At the GGA-PBEsol level, barium on the calcium site in CaY2ZrAs4 (P2/m, #10) (1 out of 4) shows a substitution energy E_sub of 1.3 eV.
At the GGA-PBEsol level, phosphorus on the germanium site (site 1 of 3) in Ti5Pt3Ni2Ge5 (C2, #5) (1 out of 10) shows a substitution energy E_sub of 0.1 eV.